Computed values

Hg3S2Se (Immm) was studied in MACE-MPA-0 (machine-learned potential), where its lowest optical phonon at the zone centre (negative if imaginary) equals -31.80 cm⁻¹.
Si2CN4 (#41) was studied in r²SCAN+D3(BJ)-ATM, where its static permittivity equals 6.
NbSi2C3 (#119) was studied in MS-B86bl, where its density of states within about 0.2 eV of the Fermi level equals 0.446 states/eV per atom.
Within r2SCAN meta-GGA, AgAl3 (#47) is found to have an electron-phonon coupling constant λ of 0.454 and an electrons' mean free path at 300 K of 14.53 nm.
Within r2SCAN meta-GGA, In2Ga2As3Sb (#156) (1 GPa) is found to have a lattice constant a of 4.202 Å, a lattice constant c of 13.99 Å, a density of 5.555 g/cm³, a mean distance to the nearest neighbour of 2.541 Å, a shortest distance from In to its first shell of neighbours of 2.600 Å and a longest distance from In to its first shell of neighbours of 2.802 Å.
Within DFT (PBEsol), Nb4W (#87) ((001) plane strained biaxially by +1.5%, remaining dimensions unchanged) is found to have a lowest optical phonon at the zone centre (negative if imaginary) of 139.6 cm⁻¹.
MnHfBr6 (#148) was studied in r²SCAN+rVV10, where its volume equals 28 Å³/atom.
ZnCd2C3N6 (#12) was studied in HSE06 hybrid DFT (remark: doubtful: it includes the strain energy of another functional's geometry), where its energy of mixing from CdCN2 and ZnCN2 in the R-3m structure equals 8.169 meV/atom.
CuYSn (#186) was studied in DFT-LDA, where its volume equals 20 Å³/atom.
GaAl3N3P (#38) was studied in HSE12s, where its volume equals 13 Å³/atom.
MgPt2Zn2Ga2 (R-3m) was studied in DFT-LDA, where its density of states within about 0.2 eV of the Fermi level equals 0.241 states/eV per atom.
Pt5AlSn (#123) was studied in HSE06 hybrid DFT, where its theoretical band gap equals 0.0 eV.
In2GaP3 (I-4m2) (at 8 GPa) was studied in r²SCANh, where its theoretical band gap equals 2.2 eV.
MgSnSeO6 (#149) was studied in DFT-LDA, where its elastic constant C33 equals 171.4 GPa, its elastic constant C44 equals 47.73 GPa, its Poisson's ratio (Hill average) equals 0.290, its longitudinal speed of sound in a polycrystal equals 6.377 km/s, its transverse speed of sound in a polycrystal equals 3.468 km/s and its elastic Debye temperature equals 522.7 K.
Within HSE06 hybrid DFT, B2PAs (Pmc21) (+1.2% biaxial strain in the (001) plane) is found to have a theoretical band gap of 1.4 eV.
Within r2SCAN meta-GGA, MgLaNO (#26) (remark: doubtful) is found to have a hole mass (harmonic mean over directions) of 1.139 m_e.